formula; space group; system; functional; remark; result
m-Hf0.5Zr0.5O2 (-111) slab in vacuum (P21/c, 6 cation layers); -; Hf and Zr in alternate planes, 2×1 cell, bare, doped with 2 La for Hf and 1 O vacancy per 88 Å² cell, dopants in the outermost cation layer; r2SCAN+rVV10; not checked against measurements; "mean effective co-ordination number of lanthanum 5.45; mean lanthanum bond length ⟨d⟩ 2.375 Å; average Bader charge on the lanthanum atoms 2.15 e; distance between the two closest La atoms 3.85 Å; minimum distance r_min from La to the O vacancy site 2.04 Å; mean bond-vector change far from the dopant atoms 0.01 Å"
gas-phase ligand-exchange reaction SiF2(CH2CH3)2 + Zn(C2H5)2 → SiF(CH2CH3)3 + Zn(C2H5)F; -; -; CCSD(T)//ωB97X-D3(BJ); not checked against measurements; 298 K reaction enthalpy 48.8 kJ/mol
amorphous phase of TiO2; -; reaction Ti-O + H2S → Ti-SH + H-O of one molecule with one Ti-O bond, averaged over 3 representative bonds; r2SCAN+rVV10; "this method missed its lab check on reaction energies; a learned potential made the glass; the search is unsure in glasses with a metal; many such bonds gave no path; at some sites the attacked bond doesn't fully break; at some sites it includes a lasting rearrangement of the glass"; ΔE_r with respect to the isolated gas molecule and the empty glass host (exothermic if < 0) 2.01 eV
gallium arsenide; -; Ga-site B adjacent to a Ga vacancy (B(Ga)–V(Ga)), charge -2, spin 1/2, about Cs symmetry, nucleus: B with 4 As at 2.13 to 2.16 Å, part of the defect, 2.13 Å from the atom with the most spin; DD-PBE0 on HSE06 geometries; -; "isotropic ¹¹B hyperfine coupling constant -6.41 MHz; A_dip(¹¹B) (A∥ = A_iso + 2A_dip) 1.15 MHz; e²qQ/h for ¹¹B 0.20 MHz; N↑ − N↓ in the atom's Voronoi cell 0.014 electrons"
α-AlF3(01-12) carrying one AlF3 adspecies; -; ligand transfer F* + B(CH3)3 → CH3* + BF(CH3)2, which hands CH3 to the added Al atom (originally bonded to 5 F), 1.92 nm² surface cell; r2SCAN+rVV10; "not checked against measurements; the product has a lower form"; "energy of reaction between the separated reactants and the separated products 0.64 eV; desorption energy of the product molecule 0.68 eV"
α-cristobalite SiO2(101) with 4.9 single silanols per nm²; -; "band of the O-H stretch of weakly hydrogen-bonded OH bonded to Si (the 2nd highest in wavenumber of 3 such; one mode per cell) at the reacting site after the step Hf-O-H* + HfCl4 → Hf-O-HfCl3* + HCl (earlier: HfCl4 binds at O-H and loses Cl as HCl, then H2O replaces the grafted group's Cl with OH, releasing HCl (three times)), 1.6 nm² cell"; rev-vdW-DF2; the product may have lower forms; ⟨d⟩ of the stretching bonds 0.979 Å
reaction AlH(Me-amd)* → AlH* + Me-amd* on Al/Cu-terminated θ-CuAl2(101); -; Me-amd: N,N'-dimethylacetamidinate; rev-vdW-DF2; -; "Al–N distance in the transition state, breaking bond 2.31 Å; TS imaginary mode frequency with a frozen slab (absolute value) 41 cm^-1; net charge on the adsorbate at the saddle point (Bader partitioning) -0.63 e; ZPE correction to the forward barrier -0.01 eV"
the gas-phase ligand exchange Ti(CH3)Cl3 + Zn(C2H5)2 → Ti(C2H5)Cl3 + Zn(C2H5)(CH3); -; -; ωB97M-V//ωB97X-D3(BJ); -; "quantum tunnelling correction factor at 100 °C from the Eckart model for the highest transition state 1; quantum tunnelling correction factor at 200 °C from the Eckart model for the highest transition state 1; quantum tunnelling correction factor at 300 °C from the Eckart model for the highest transition state 1; quantum tunnelling correction factor at 400 °C from the Eckart model for the highest transition state 1"
α-alumina; -; Al-site Ga adjacent to Al-site Y (Ga(Al)–Y(Al)), charge -1, spin 1/2, about C1 symmetry, nucleus: O with 2 Al at 1.70 to 1.78 Å and 1 Y at 2.03 Å, 2.39 Å from the atom with the most spin; DD-PBE0 on HSE06 geometries; this charge is never the stable one; "a_iso(¹⁷O) -79.8 MHz; A_dip(¹⁷O) (A∥ = A_iso + 2A_dip) -13.4 MHz; e²qQ/h for ¹⁷O -2.65 MHz; N↑ − N↓ in the atom's Voronoi cell 0.097 electrons"
the third intermediate in the aqueous cleavage of the Si-Ge bond of SiH2(GeH3)-GeH3 (a cluster model of SiGe) by HF2⁻; -; "6 further explicit waters, etchant at 1 mol/L, associative path; at this point: with the bond broken and a new group on the center"; B3LYP-D4/C-PCM; -; silicon–germanium separation along the bond to the leaving group 6.711 Å
third transition state in the aqueous cleavage of the Si-Si bond of SiH-Si at a corner of a ten-atom cage cut from silicon and capped with H, as on a (111) face (a cluster model of silicon) by NH2O⁻; -; "3 further explicit waters, etchant at 1 mol/L, associative path; at this point: H transfer"; B3LYP-D4/C-PCM; -; "distance between the central Si and the leaving Si 4.221 Å; magnitude of the imaginary wavenumber 1638 cm^-1"
hydroxylated m-HfO2(-111) surface (OH coverage: 2.3 nm⁻² terminal, 2.3 nm⁻² bridging); -; "band of the C-H stretch of CH3 bonded to Al and Hf (the higher in wavenumber of 2 such; one mode per cell) at the reacting site after the step O-H* + AlMe3 → O-AlMe2* + CH4, cell area 1.3 nm²"; r2SCAN+rVV10; the product may have lower forms; "⟨d⟩ of the stretching bonds 1.101 Å; Cartesian interatomic force constant along the bond 28.9 eV/Å²"
amorphous Ga-Zn oxide (Ga:Zn = 1:5); -; "O atom (bonded to 1 Ga and 2 Zn; 3.31 Å from the defect) at an O vacancy (charge 0; the missing O was bonded to 4 Zn; nearest metals Zn at 1.6 Å, Zn at 1.7 Å, Zn at 1.7 Å, Zn at 2.0 Å and Zn at 3.1 Å)"; r2SCAN; "not checked against measurements; a learned potential made the glass; with the core hole its sign may differ"; "O 1s BE shift (initial state only) vs. mean O BE of the defect-free film -0.07 eV; initial-state O 1s core-level binding energy shift relative to the same atom in the defect-free structure 0.13 eV"
Si0.5Ge0.5(100)-(2×1), with one H on each dimer atom, then modified (added O: 1.6 per nm²); -; recoil ejection of SiO2 from the surface, kick along the outward normal to the group SiO2 as a whole with ligands that it shared with its neighbours, which has 1 Si-Si, 1 Si-Ge and 2 O-Si bonds to the surface and whose Si lies 2.70 Å below the highest atom, 1.22 nm² cell at 0 K, one trajectory after a recoil of 13.35 eV; r2SCAN molecular dynamics; -; "rise in potential energy 102.41 fs into the simulation 9.42 eV; rise in potential energy 127.91 fs into the simulation 9.78 eV; rise in potential energy 160.91 fs into the simulation 10.42 eV; rise in potential energy 220.91 fs into the simulation 10.61 eV; rise in potential energy 222.41 fs into the simulation 10.55 eV; rise in potential energy 223.91 fs into the simulation 10.49 eV"
adsorbate-free β-Si3N4(0001); -; "O atom (bonded to H and O; donating an H bond to N) of intact adsorbed H2O2, surface coverage 0.67 nm⁻²"; r2SCAN ΔSCF on r2SCAN+rVV10 geometries; "its lab check passed, but had no case like this; the surface is metastable, as it has a lower form; at best metastable, as a reacted form is lower; less sure, as electrons probably drifted into a level that the hole pulls down"; E_B(O 1s) (adsorbate-free surface E_vac = 0, calibrated to one experimental line) 538.17 eV
Ta4N5; I4/m; Be on Ta's site; r2SCAN; not checked against measurements; Be impurity formation energy, referenced to bulk Be and bulk Ta 1.17 eV
2H-molybdenum ditelluride; P6_3/mmc; Mo-site Na (Na(Mo)); r2SCAN+rVV10 with HSE06 band edges; a further charge may be stable; lower limit of the stable charge states -2 e
α-quartz germanium dioxide; -; Ge-site Hf adjacent to Ge-site P (Hf(Ge)–P(Ge)), charge 0, spin 1/2, about C1 symmetry, nucleus: P with 4 O at 1.53 to 1.56 Å, part of the defect, 3.55 Å from the atom with the most spin; PBEsol on HSE06 geometries; this charge is never the stable one; N↑ − N↓ in the atom's Voronoi cell 0.003 electrons
Ru on Ti sites of the (131) twin boundary in the C54 polymorph of TiSi2; -; solute coverage 1.37 nm⁻², axes a < b < c; PBEsol + Landauer transport; "the same calculation in r2SCAN missed its lab check on pure metals' clean boundaries; may not be converged"; "increase in resistance-area product over the clean boundary 0.010 fΩ m²; ASR (area-specific resistance) 1.93 fΩ m²; 1 − T̄ (T̄ = mean electron transmission probability) 54.6 %; specific Landauer conductance (per unit area) 0.2828 ×10¹⁵ S/m²"
SiH3CH3 adsorbed on the PF3-precovered (4.3 nm⁻²), Co/Si-terminated CoSi(100) surface; -; surface cell area 1.17 nm²; optB88-vdW//rev-vdW-DF2; the same calculation in rev-vdW-DF2 missed its lab check on clean surfaces; chemisorption or physisorption energy (negative if bound) -1.16 eV
germanium; -; substitutional Cd (Cd(Ge)), lowest-energy configuration for each charge state; r2SCAN; -; "lowest principal value of the defect elastic dipole, q = -1, Fermi energy at the valence-band maximum (expansion positive) 0.2 eV; elastic dipole P_mid (intermediate eigenvalue, positive for outward expansion of the crystal), charge -1, E_F = VBM 7.4 eV; largest principal value of the elastic dipole tensor in charge state -1 with the Fermi level at the VBM (positive for lattice expansion) 7.4 eV"
SiO2 on Si(001) (model 3); -; "O atom (bonded to 2 Si at 1.61 Å with an angle of 140°; 3.6 Å from the defect's centre; 3.0 Å into the amorphous SiO2 from the interface) at a Si dangling bond (backed by three Si, a centre of the Pb family) with added SH (charge 0; 0.3 Å into the amorphous SiO2 from the interface) in a stack"; r2SCAN ΔSCF on HSE06 geometries; "atoms' shifts narrowly missed their lab check; one small model of the interface"; O 1s core-level shift relative to the same atom in the defect-free structure -0.18 eV
4H-SiC(0001) with one OH on each top Si atom; -; reaction O-H* + Ti(NMe2)4 → O-Ti(NMe2)3* + HNMe2 (first ligand exchange), 0.98 nm² surface cell; rev-vdW-DF2//r2SCAN+rVV10; "not checked against measurements; on the hexagonally stacked one of this polytype's two terraces"; "adsorption energy prior to reaction, negative for binding -0.60 eV; E(separated products) − E(separated reactants) -0.83 eV; reaction energy to the adsorbed product state, referenced to the separated reactants, before desorption -0.57 eV"
BAs (F-43m) at 3.12% Te occupancy of the As site (1.1×10²¹ Te atoms per cm³); -; neutral dopants arranged periodically, fixed undoped r2SCAN cell, without spin-orbit interaction; TASK on r2SCAN geometries; not checked against measurements; "energy shift on doping of the lowest component of the split conduction band minimum -0.125 eV; CB-edge spectral weight in the lowest split level 76 %; shift of the second-lowest split CBM level upon doping -0.050 eV; fraction of conduction-band-edge spectral weight in the second lowest of the split levels 23 %"